Calculated properties

- Li1 Na1 Nb2 Se4 (space group P-3m1): DD-r2SCANH calculated bandgap 0.99 eV
- metacinnabar (HgS), [110] axis strained uniaxially by +2.4%: SevenNet-l3i5 (machine-learned potential) strain energy E_s 1.868 meV per atom, uniaxial stress (+ tensile, − compressive) 0.929 GPa
- orthorhombic MnAl6, [001] axis strained uniaxially by -2.25%: DFT (LDA) density of states N(E) averaged over approximately E_F ± 0.4 eV 0.344 states/eV per atom
- Ti2CrGa2 (space group P4/mbm): DFT-PBEsol magnetic moment per atom 0.23 μB/atom
- ScNbO4 (space group I41/amd): SevenNet-l3i5+D3(BJ) (machine-learned potential) ΔH_f -2.87 eV/atom
- In1 O4 W1 (space group P-3m1), ε_biax = -3% in the (10-10) plane, all other strains zero: DFT (r2SCAN) (remark: doubtful) orientationally averaged effective hole mass (harmonic average) 4.528 m₀
- Hg3 S5 Zn2 (space group I-4m2), uniaxial strain ∥ [001]: +1%, transverse dimensions constant: DFT-PBEsol strain energy E_s 0.525 meV per atom, uniaxial stress (+ tensile, − compressive) 0.855 GPa
- Cd3 Pb1 S4 (space group Pm), +1.5% isotropic strain within the (001) plane: hybrid DFT (HSE06) atomic volume 27.9 Å³/atom
- Co3 Cu1 Nb2 (space group R-3m), +2% isotropic strain within the (10-10) plane: DFT (LDA) density of states N(E) averaged over approximately E_F ± 0.2 eV 1.486 states/eV per atom
- Cd3 Mg3 S1 Se5 (space group P3m1): GW (G0W0 from PBE) calculated bandgap 2.26 eV
- Ag1 Sn1 (space group R-3m): DFT (r2SCAN) ΔH_f 0.13 eV/atom
- Be1 Cu1 Ga1 Se3 (space group Cc), +1% isotropic strain within the (001) plane: DFT-PBEsol orientationally averaged effective hole mass (harmonic average) 0.315 m₀, strain energy E_s 1.819 meV per atom, avg. in-plane stress (+ = tension) 1.492 GPa